Calculated properties

| Formula | Symmetry | System | Functional | Remark | Result |
|---|---|---|---|---|---|
| tin substituting for molybdenum next to one hydrogen adatom in free-standing monolayer 2H-MoS2 | - | - | r2SCAN+rVV10 + SOC | such values missed their lab check | transition level above valence band (+1/0) 0.16 eV; transition level below conduction band (+1/0) 1.57 eV; transition level relative to the vacuum level (+1/0) -5.96 eV; transition level above valence band (0/-1) 0.95 eV; transition level below conduction band (0/-1) 0.78 eV; transition level relative to the vacuum level (0/-1) -5.17 eV |
| rutile GeO2 | P42/mnm | Mo on Ge's site, charge +1, spin 1/2, about D2h symmetry, nucleus: Mo with 6 O at 1.92 to 1.94 Å, part of the defect and with the most spin | r2SCAN on HSE06 geometries | not checked against measurements; the sign means little, as η is near 1 | quadrupole coupling eQVzz/h of ⁹⁵Mo -6.14 MHz |
| amorphous In-Zn-O with In:Zn = 2:1 | - | O atom (bonded to 2 In and 1 Zn; to 2 In and 2 Zn without the defect; 2.38 Å from the defect) at an O vacancy (charge 0; the missing O was bonded to 3 In and 1 Zn; nearest metals In at 1.6 Å, Zn at 1.8 Å, In at 2.0 Å, In at 2.9 Å and In at 3.7 Å) | LAK on r2SCAN geometries | such values missed their lab check; a learned potential made the glass; includes a lasting rearrangement of the glass | quadrupole coupling C_Q of ¹⁷O 3.87 MHz |
| GaN(10-10) with all Ga on-top sites singly occupied by NH2 and all N on-top sites by H | - | band of the N-H stretch of hydrogen-bonded NH bonded to Ga and Hf (one mode per cell) at the reacting site after the step N-H* + HfCl4 → N-HfCl3* + HCl, 1.0 nm² supercell | rev-vdW-DF2 | the product may have lower forms | harmonic wavenumber 3116 cm-1 |
| BH3 on the (111) surface of iridium precovered with 21.3 boron atoms per nm² | - | 1.03 nm² surface supercell | rev-vdW-DF2 | this method missed its lab check on clean surfaces; the surface itself rearranges; the layer rearranges into a higher form than its reference, and a lower one may exist; the search may have missed a lower arrangement of the layer | change in adsorption energy from the clean surface (positive if weaker) 0.44 eV |
| amorphous In-Ga-O with In:Ga = 1:5 | - | Ga atom (bonded to 4 O; 3.55 Å from the defect) at an O vacancy holding one H (charge -1; as H on metal; the missing O was bonded to 1 In and 2 Ga; nearest metals Ga at 1.7 Å, In at 1.9 Å, Ga at 2.1 Å, Ga at 3.1 Å and Ga at 3.6 Å) | DFT (r2SCAN) | such values missed their lab check; a learned potential made the glass; metals trap two of the electrons, and in HSE06 such forms are almost never as stable as charge +1; the sign means little, as η is near 1 | quadrupole coupling C_Q of ⁷¹Ga -16.4 MHz; field-gradient asymmetry η 0.99 |
| 2H-aluminum nitride | - | aluminum vacancy adjacent to hafnium replacing aluminum, charge -1, spin 1/2, about C1 symmetry, nucleus: Hf with 5 N at 1.93 to 2.54 Å, part of the defect, 4.3 Å from the atom with the most spin | r2SCAN on HSE06 geometries | the isotropic part lacks core polarization | isotropic ¹⁷⁷Hf hyperfine coupling a -0.27 MHz; axial ¹⁷⁷Hf hyperfine coupling b (A∥ = a + 2b) 0.14 MHz |
| hydroxylated (010) surface of β-Ga2O3 with OH densities of 5.8 nm⁻² (terminal) and 5.8 nm⁻² (bridging) | - | Al atom (in C4H10AlO; bonded to O and C, and to 3 O of the surface) of the adsorbed product of the step O-H* + AlMe2(OiPr) → O-AlMe(OiPr)* + CH4, adsorbate coverage of 0.73 per nm² | HSE06 ΔSCF on r2SCAN+rVV10 geometries | not checked against measurements; the product may have lower forms | core-level Al 2p3/2 binding-energy shift (relative to Al bonded to O and 2 C in gaseous AlMe2(OiPr)) -0.51 eV |
| amorphous In-Ga-Zn oxide (In:Ga:Zn = 4:2:3) | - | Ga atom (neighbours O at 1.82, 1.86 and 1.93 Å; H at 1.56 Å; nearest metal Zn at 2.84 Å; 1.56 Å from the defect) at an O vacancy holding one H (charge -1; as H on metal; the missing O was bonded to 1 In, 1 Ga and 1 Zn; nearest metals Ga at 1.8 Å, Zn at 2.5 Å, In at 2.6 Å, Zn at 3.0 Å and In at 3.5 Å) | r2SCAN ΔSCF | not checked against measurements; a learned potential made the glass; it may ionize in a larger cell; metals trap two of the electrons, and in HSE06 such forms are almost never as stable as charge +1; without the cell's charged background, about 0.2 eV higher per unit of positive charge | core-level Ga 2p binding-energy shift (relative to its element's mean in the defect-free film) 0.26 eV |
| amorphous Ga-Zn-O with Ga:Zn = 1:5 | - | Zn atom (bonded to 5 O; to 4 O without the defect; 3.71 Å from the defect) at interstitial H (charge -1; as a hydroxyl; nearest metals Zn at 2.5 Å, Zn at 2.5 Å, Zn at 2.8 Å, Zn at 2.9 Å and Ga at 3.0 Å) | DFT (r2SCAN) | such values missed their lab check; a learned potential made the glass; metals trap two of the electrons, and in HSE06 such forms are almost never as stable as charge +1; includes a lasting rearrangement of the glass | quadrupole coupling C_Q of ⁶⁷Zn 19.9 MHz; field-gradient asymmetry η 0.84 |
| metallic rhodium | Fm-3m | [1-12]-oriented step edge on the (110) face, obtained from the unreconstructed stepped (11 9 -1) surface with single-layer steps and 10.9 Å terraces | r2SCAN+rVV10 on rescaled PBEsol geometries | this method missed its lab check; run without spin, though a magnetic state lies lower | step formation energy per period 298 meV; step formation energy per length 64.2 meV/Å |
| dimolybdenum carbide | Pbcn | diffusion of interstitial cadmium, a < c < b | optB86b-vdW on r2SCAN geometries | not checked against measurements | migration barrier (along [001]) 0.56 eV; migration barrier (in all three dimensions) 1.78 eV; solution energy at the highest saddle (against bulk Cd) 7.95 eV |
| gas-phase dissociative electron attachment e⁻ + PdF(hfac) → Pd(hfac) + F⁻ | - | hfac: hexafluoroacetylacetonato | r2SCAN-D4//ωB97X-D3(BJ) | not checked against measurements | thermochemical threshold energy at 0 K 0.24 eV |
| Si3N4 (amorphous, surface F: 4.3 nm⁻², surface NH: 4.3 nm⁻²) | - | etch step (*N)3SiF + HF(g) + HF(g) → (*N)2SiF2 + *NH + HF(g) (HF breaking the Si-N back bond, with a second HF as the proton's relay), attack on the 1.80 Å bond of the Si with pre-reaction bonds to F (1.58 Å) and N (1.73, 1.77, 1.80 Å), in a cell of 1.16 nm² | r2SCAN+rVV10 | not checked against measurements; its edge-sharing tetrahedra may be unusually reactive; one patch of a glass that a learned potential made; one site of one small amorphous model; the surface is metastable, as it has a lower form | reaction energy (from the separated reactants to the separated products) -2.05 eV; reaction energy (from the separated reactants to the adsorbed products, before desorption) -2.76 eV; desorption energy of the gaseous product 0.71 eV |
| second transition state in the aqueous cleavage of the B-O bond of BF2-OSi(OH)3 (a cluster model of borosilicate glass) by HO2⁻ (keeping its O-O bond) | - | 3 further explicit waters, etchant at 1 mol/L, associative path; at this point: H transfer | ωB97M-V/SMD//B3LYP-D4 | - | B-O Wiberg bond order (bond to the leaving group) 0.67; intrinsic atomic orbital charge on the central B 1.02 e; intrinsic atomic orbital charge on the leaving O -0.82 e |
| bare WC(0001), ending in W | - | ordered monolayer of the amine C18H39N (R-NH2 → RNH2*, R = octadecyl) | r2SCAN+rVV10 on rev-vdW-DF2 geometries | this kind of calculation missed its lab check | packing density with the lowest energy per molecule (out of 3.9, 4.55 and 5.47) 3.90 molecules/nm² |
| O_i near the a-HfO2/a-SiO2 interface | - | 3.4 Å from interface 2 in a-HfO2, bonded to 2 O for q = +2 and to 4 Hf for q = -2 | HISS | one site in one model; a metastable level in HSE06; the glass itself may hold the carrier; its depth differs with its charge; the same calculation in HSE06 missed its lab check | transition level above valence band of amorphous HfO2 (+1/0) 0.51 eV |
| bare (111)-oriented gold surface | - | ordered monolayer of the sulfonic acid C6H6O3S (R-SO3H → RSO3* + ½ H2, R = phenyl), 2-molecule cell, 3.92 molecules/nm² | BEEF-vdW on rev-vdW-DF2 geometries | this kind of calculation missed its lab check; such changes were mostly too negative; without the herringbone reconstruction | change in work function on coating -1.29 eV |
| magnesium aluminum oxide spinel | - | niobium replacing magnesium | r2SCAN with HSE06 band edges | a charge may not be stable; the carriers may be the host's own; a further charge may be stable | lowest stable charge -2 e |
| clean GaAs(111)B-(2×2) surface | - | reaction Ga(C2H5)3(g) → Ga(C2H5)2* + C2H5* (dissociative adsorption) at two atoms of one trimer (bare As and bare As), surface cell area 1.66 nm² | RPBE//r2SCAN+rVV10 | not checked against measurements; other bonds change too | reaction energy (from the separated reactants to the product) 1.02 eV |
| 4H-silicon carbide | P6_3mc | titanium replacing silicon adjacent to oxygen replacing carbon, 4H host, complex of charge +2 spanning the C site (4 Si atoms 1.88–1.90 Å away) and the Si site (4 C atoms 1.88–1.89 Å away) | DFT (r2SCAN) | such values missed their lab check | initial-state Si 2p binding-energy shift from the perfect crystal (mean over 3 atoms 2.4 Å from the defect's centre) 1.78 eV; initial-state C 1s binding-energy shift from the perfect crystal (one atom 2.5 Å from the defect's centre) 0.63 eV; initial-state C 1s binding-energy shift from the perfect crystal (mean over 2 atoms 2.6 Å from the defect's centre) 0.64 eV; initial-state C 1s binding-energy shift from the perfect crystal (one atom 2.9 Å from the defect's centre) 1.27 eV; initial-state C 1s binding-energy shift from the perfect crystal (mean over 2 atoms 3.1 Å from the defect's centre) 1.08 eV; initial-state C 1s binding-energy shift from the perfect crystal (mean over 2 atoms 3.2 Å from the defect's centre) 1.02 eV |
| monoclinic HfO2 | P21/c | Al on Hf's site next to S on O's site, charge 0, spin 1/2, on the O site with 3 Hf at a mean 2.08 Å, about C1 symmetry | hybrid DFT (HSE06) | this charge is never the stable one | net spin on all the Al atoms 0.00 electrons; net spin on all the Hf atoms 0.05 electrons; net spin on all the O atoms 0.48 electrons; net spin on all the S atoms 0.48 electrons |
| O/TiN(111) (1 ML in bulk-continuation N sites, 1/3 of the O present as OH) | - | surface O atom (bonded to 3 Ti, and to Zn of the adsorbate; 0.1 Å below the adsorbate-free surface's top heavy atom; one of 3 alike) beside the adsorbed product of the step O-H* + ZnEt2 → O-ZnEt* + C2H6, adsorbate coverage of 1.08 per nm² | r2SCAN+rVV10 | an idealized termination; the product may have lower forms | shortest bond length O-Ti 2.01 Å; longest bond length O-Ti 2.02 Å; bond length O-Zn (to the adsorbate) 2.27 Å |
| gaseous POF2 | - | name: difluorooxophosphorus | G0W0@ωB97X-D3(BJ)//ωB97X-D3(BJ) | not checked against measurements | binding energy of occupied level 13 (counted from the highest, with levels of like energy grouped) 22.5 eV; binding energy of occupied level 14 (counted from the highest, with levels of like energy grouped) 31.8 eV; binding energy of occupied level 15 (counted from the highest, with levels of like energy grouped) 39.1 eV; binding energy of occupied level 16 (counted from the highest, with levels of like energy grouped) 40.1 eV |